First-principles data

With r2SCAN+D3(BJ), we obtain for rhombohedral bismuth selenide [R3̄m] a calculated max. energy gap near EF of 0.637 eV and a calculated energy separation between the highest filled and lowest empty states of 0.637 eV. Experiment gives it a band gap of 0.27 eV (tetradymite, 298 K).
With DFT (PBEsol), we obtain for a platinum substitutional on cobalt (Pt_Co) (next to 6 Sc and 3 Zn) in trigonal ZnCoSc [P31m] (1 in 9) a mean density of states in a window of roughly ±0.4 eV centred on EF of 0.750 states/eV per atom.
With DFT (r2SCAN), we obtain for a gallium substitutional on indium (Ga_In) in tetragonal In₂ZnPt₉ [P4/mmm] (1 in 4) a substitutional energy of -0.01 eV.
With EAM (force field), we obtain for tetragonal Ag₈Ti [I4/mmm] a bulk modulus B0 of 95 GPa.
Calculations on the (11-20) surface of LaPdAs [P63/mmc] (4.4 Å film) with DFT (PBEsol) yield an ionisation energy of 4.08 eV.
With DFT (PBEsol), we obtain for the (110) surface of MgZr3Co2 [P4/mmm] (6.5 Å film) a maximum local spin moment of 0.000 μB.
Calculations on a vanadium substitutional on titanium in hexagonal Al₃FeTi₃Si₂ [P6̄2m] (5.56% V) with DFT (PBEsol) yield a mean density of states in a window of roughly ±0.4 eV centred on EF of 0.767 states/eV per atom.
With HSEsol+SOC, we obtain for a sheet of Bi2Sb4STe8 [Cm] (1 layer) a calculated lowest direct band-gap energy E_dir of 0.748 eV.
With DFT (r2SCAN), we obtain for trigonal NiVSi [P3m1] a mean density of states in a window of roughly ±0.4 eV centred on EF of 0.571 states/eV per atom, a near-EF spin polarization of 3.68 % and a maximum local spin moment of 1.026 μB.
With hybrid DFT (HSE06), we obtain for tetragonal Ag₃Zr₂ (110) [I4/mmm] (7.1 Å film) a calculated VBM–CBM gap of 0.00 eV.
With DSH, we obtain for monoclinic V₄Ba₃O₁₃ [C2/c] a calculated max. energy gap near EF of 6.710 eV and a calculated energy separation between the highest filled and lowest empty states of 6.710 eV.
Calculations on tetragonal AlSr₂O₄ (001) [I4/mmm] (18.7 Å film) with MACE-MPA-0 (machine-learned potential) yield a surface energy σ of 0.62 J m⁻².
With PBEsol+DMFT, we obtain for a cadmium substitutional on manganese (Cd_Mn) in rhombohedral PdMnTe [R3m] (1 in 8) a largest lasting magnetic moment of any d shell in the paramagnetic regime of 4.197 μB and a maximum equal-time d-shell moment of 4.252 μB.
Calculations on rhombohedral Ni₇Ca₃Ge₂ [R3̄m] with DFT (r2SCAN) yield a bulk modulus B0 of 105 GPa.
With HSEsol, we obtain for a sheet of GeI2 [P63mc] (2 layers) an ionisation energy of 6.28 eV.
Calculations on a neutral As vacancy in Cs2K2HgAs2 [R-3m] (28-atom cell, from the pure elements) with DFT (PBEsol) yield a formation energy of 1.82 eV.
With DFT (PBEsol), we obtain for tetragonal AuNb₈ (110) [I4/mmm] (13.7 Å film) a work function φ of 4.65 eV.
With WC, we obtain for tetragonal InCd₂CuS₄ [I4̄2m] a calculated VBM–CBM gap of 0.24 eV.
With vdW-DF, we obtain for orthorhombic ZnNi₄O₅ (001) [Immm] (21.9 Å film) (remark: not the ground state) a mean density of states in a window of roughly ±0.2 eV centred on EF of 0.429 states/eV per atom, a near-EF spin polarization of 1.50 % and a maximum local spin moment of 1.532 μB.
Calculations on tetragonal YLF (LiYF₄) [I4₁/a] with DFT (r2SCAN) (remark: doubtful) yield a mh* (harmonic average over directions) of 8.158 m₀.
With PET-OMat-S (machine-learned potential), we obtain for the (11-20) surface of RbHS [R3m] (12.9 Å film) a surface energy σ of 0.16 J m⁻².
Calculations on tetragonal Co₅Ir₄ [I4/mmm] with PET-OMat-S (machine-learned potential) yield an atomic volume of 12.5 Å^3/atom.
With DFT (PBEsol), we obtain for a boron substitutional on nitrogen (B_N) in hexagonal tricobalt nitride (Co₃N) [P6₃22] (1 in 6) a substitutional energy of 0.25 eV.
With r2SCAN+rVV10+SOC, we obtain for Li substituting for Ge (site 1 of 2) in Ge [P43212] (1 in 48) (remark: doubtful: it includes the strain energy of another functional's geometry) a substitutional energy of 1.49 eV.
With WC, we obtain for the (010) surface of Sn2GeSiO8 [Imm2] (9.7 Å film) an EA of 6.09 eV.
Calculations on a (110)-oriented surface of vanadium dioxide(R) (9.6 Å film) with DFT (r2SCAN) yield a surface energy σ of 0.56 J m⁻².
With r2SCAN+SOC, we obtain for cubic Al₂Hf₆N [Fm3̄m] (remark: doubtful: it includes the strain energy of another functional's geometry) an E_f of -0.60 eV/atom.
With DFT (r2SCAN), we obtain for hexagonal AlCo₃Hf₂ (101̄0) [P6₃/mmc] (4.3 Å film) (remark: doubtful: the cells may be in different spin or electronic states, so their differences needn't come from the stated change) a work function φ of 3.74 eV.
With DFT (r2SCAN), we obtain for the (100) surface of BaPdAlSi2 [I-4m2] (8.6 Å film) a work function φ of 3.50 eV.
With hybrid DFT (HSE06), we obtain for the (111) surface of TaH2 [Fm-3m] (15.6 Å film) a work function φ of 3.98 eV.
Calculations on Re substituting for V in A15 V3Sn [Pm-3n] (1 in 24) with DFT (r2SCAN) yield an a-axis length of 4.934 Å, a ⟨d⟩ from the doped site to its 14 NNs of 2.864 Å and a lattice volume change on a per-atom basis of -0.056 %.
Calculations on monoclinic Sc₆GeTe₅ (010) [C2/m] (18.3 Å film) with HSEsol (remark: doubtful: it includes the strain energy of another functional's geometry) yield a surface energy σ of 0.70 J m⁻².